DFT results

* β-Si3N4 in P63/m, Mg on Si's site, net spin 2 μB at charge 0 and 1 μB at charge -1: DD-r2SCAN (remark: from an extrapolated curve; such barriers missed their lab check, and real ones can be far lower) hole capture barrier E_b (classical, CCD, initial charge state q = -1) 0.06 eV, E_b (Marcus), hole capture, q = -1 0.02 eV
* loss of one O atom from adsorbed HCOOH to the Rh(111) surface, leaving CHOH* and O*, at a chlorine precoverage of 6.0 atoms per nm², supercell area of 1.01 nm²: rev-vdW-DF2 stretched O-C bond length in the TS geometry (bond breaking) 2.07 angstrom, imaginary frequency of the transition state (magnitude, rigid slab) 289 cm-1, q_Bader(ads) at the TS -0.44 e, change in forward activation energy on including zero-point energy -0.06 eV
* elementary step SiH₄* → SiH₃* + H* on CoSi(100) (Co/Si termination, Cl precoverage 8.5 nm⁻²), supercell area of 1.17 nm²: harmonic transition-state theory on optB88-vdW//rev-vdW-DF2 (remark: the same calculation in rev-vdW-DF2 missed its lab check on clean surfaces' barriers; the surface itself rearranges) log10 k_fwd (s⁻¹) at 200 °C -0.7, log10 k_fwd (s⁻¹) at 300 °C 1.3, log10 k_fwd (s⁻¹) at 400 °C 2.6, log₁₀(k_−1/s⁻¹), reverse step, per site with θ = 1 for each reacting adsorbate, T = 300 °C 9.4, log10 of the reactive uptake coefficient at 300 °C, excluding site blocking by the layer -10.2
* SiMe3F adsorbed on bare Ir(111), molecularly adsorbed at 0.98 per nm²: vdW-DF2 (remark: the same calculation in r2SCAN+rVV10 missed its lab check) adsorbate binding energy E_b (more negative = stronger binding) -0.39 eV
* α-cristobalite SiO2(101) with 4.9 single silanols per nm², etch step (*CH2)2(*O)SiF + H(g) → (*CH2)(*O)SiHF + *CH2• (H• breaking the Si-C back bond, from the Si side; CH2 in place of two of the site's O neighbours), 1.63 nm² cell: RPBE//r2SCAN+rVV10 (remark: r2SCAN+rVV10 missed its lab check on barriers; semilocal DFT tends to lower or remove radicals' barriers) activation barrier relative to the adsorbed state 0.64 eV, apparent activation barrier relative to the separated reactants 0.71 eV, reverse reaction barrier 0.25 eV, largest cumulative energy rise between any state and a later one on the reaction pathway 0.71 eV
* gas-phase ion-pair formation e⁻ + SiMe2(iPr) → SiMe(iPr)⁺ + CH3⁻ + e⁻: B2GP-PLYP-D3(BJ)//ωB97X-D3(BJ) (remark: not checked against measurements) minimum energy thermochemically required for the reaction at 0 K 10.19 eV
* aqueous cleavage of the Sn-O bond of Sn(CH3)(OH)2-OSn(OH)2CH3 (a cluster model of a tin-oxo resist) by acid hydrolysis with H3O⁺, 3 more waters included explicitly, 1 mol dm⁻³ etchant, proceeds by hydrolysis: ωB97M-V/C-PCM//B3LYP-D4 (remark: this method missed its lab check; the change with temperature is unreliable; rough, as its top isn't a saddle; the metal has fewer neighbors than in many solids, so may react far more easily than its film; the metal may hold too few waters; ωB97M-V's barriers on metals are below measured ones; forms with a further bridge, which can be much lower, were left out) per-bond log10 TST rate (rate in s⁻¹) for 1 M etchant at T = 80 °C 9.1, per-bond log10 TST rate (rate in s⁻¹) for 1 M etchant at T = 160 °C 9.9
* OH-terminated amorphous InGaZnO₄ (6.9 OH nm⁻²), N atom (bonded to 2 C and Hf; one of 2 alike) of intact adsorbed HfCp(NMe2)3, θ = 0.86 nm⁻²: HSE06 ΔSCF on r2SCAN+rVV10 geometries (remark: its lab check passed, but had no case like this; one small patch, and a learned potential made the glass; the surface is metastable, as it has a lower form) N 1s core-level binding energy (CLBE, from the surface's pre-adsorption vacuum level, aligned to one measured peak) 402.62 eV
* CN adsorbed on W(110), supercell area of 1.14 nm²: rev-vdW-DF2 ΔE_f per adsorbate at θ = 6.1 nm⁻² (ref. CH₄(g), NH₃(g), H₂(g)) 0.59 eV, ΔE_f per adsorbate at θ = 7.0 nm⁻² (ref. CH₄(g), NH₃(g), H₂(g)) 0.65 eV
* diamond cubic silicon in #227, Ga–Ga defect pair (Ga_Si–Ga_Si), charge -1, spin 1/2, about D3d symmetry, nucleus: Si with 4 Si at 2.34 to 2.36 Å, 3.88 Å from the atom with the most spin, mean of 12 alike: DD-PBE0 on HSE06 geometries (remark: the isotropic part lacks core polarization) A_iso(²⁹Si) 0.91 MHz, ²⁹Si dipolar hyperfine coupling T (A∥ = a_iso + 2T) 0.17 MHz
* hafnon (hafnium silicate), vacancy–vacancy defect pair (V_O–V_Si), most favourable atomic arrangement for each defect charge: HSE06 (remark: the supercell may bias an open shell's anisotropy; not checked against measurements) hydrostatic strain-induced shift in formation energy for charge state q = -3 at ΔV/V = -1.5%, with E_F at the valence band maximum 163 meV, hydrostatic strain-induced shift in formation energy for charge state q = -3 at ΔV/V = +1.5%, with E_F at the valence band maximum -204 meV, ΔE_form (-2% biaxial strain, (001) plane, q = -3, E_F at VBM) 105 meV, ΔE_form (+2% biaxial strain, (001) plane, q = -3, E_F at VBM) -293 meV, formation enthalpy change of the defect in charge state -3 with uniaxial loading along [100] to -1% strain, preferred orientation, Fermi energy at the valence-band edge 30 meV, formation enthalpy change of the defect in charge state -3 with uniaxial loading along [100] to +1% strain, preferred orientation, Fermi energy at the valence-band edge -63 meV
* the gas-phase ion-pair formation e⁻ + ZrCpMe3 → ZrCpMe2⁺ + CH3⁻ + e⁻: ωB97M-V//ωB97X-D3(BJ) (remark: not checked against measurements) minimum energy thermochemically required for the reaction at 0 K 8.97 eV
* Si-N bond scission by aqueous H₂SO₄ in SiF₃-N(SiH₃)₂ (a model cluster for Si3N4), 1 M pre-complexed etchant, +3 explicit H2O, associative route: B3LYP-D4/C-PCM (remark: this method missed its lab check; ωB97M-V's Si-N barriers are far below those from measured etch rates) free-energy increase ΔG at 25 °C between the two states identified by ωB97M-V as setting the barrier 46.5 kJ/mol
* gas-phase dissociative electron attachment e⁻ + BCl2(SMe) → BCl2⁻ + SMe: ωB97M-V//ωB97X-D3(BJ) (remark: not checked against measurements) minimum energy thermochemically required for the reaction at 0 K 3.06 eV
* SrTiO₃ with the perovskite structure, (111) film clamped to the lattice of SrRuO3, space group Cc, pseudocubic axes a ≤ b ≤ c, single domain at 0 K and fixed strain: r2SCAN+rVV10 with PBEsol's Born charges and ε∞ (remark: this method missed its lab check; functionals disagree on whether it's polar; seems to include a switch that may be irreversible; the cell is polar, so this may be a frozen ferroelectric's response; r2SCAN+rVV10 missed a lab check of how strain shifts anatase's soft mode; omits the quantum motion that keeps real SrTiO3 non-polar) polarisation response to a 1 MV/cm field normal to the film, in the more polarisable sense 43.85 μC cm⁻², ESD (1 MV/cm, field normal to film, softer sense) 4.73 J/cm³
* ferroelectric lithium tantalate in #161, La atom occupying a Li lattice site (La_Li): r2SCAN (remark: this charge state isn't settled) shortest La–O separation, defect charge +1 2.24 angstrom, La displacement from the ideal lattice site, charge state +1 0.47 angstrom